[HSEsol] MgInBr3 in Pnma, (010) surface, 5.9 Å film: theoretical E_gap = 4.14 eV
[PBEsol+DMFT] Ti3VFe4 in P4/mmm, no. 123, (1 1 0)-oriented surface, film thickness 4.1 Å: theoretical E_gap = 0.00 eV
[TM] PuH3 in P-3m1, Sc substituting for Pu, 1 in 12 (remark: doubtful): DOS within ~0.4 eV of E_F = 0.569 states/eV per atom, near-E_F spin polarization = 14.89 %, net magnetic moment of the simulation cell (spin only) = 17 μB, maximum spin magnetic moment on a single atom = 4.769 μB
[r²SCAN+rVV10] HfZrS2Te2, two-dimensional crystal: ionization potential = 5.13 eV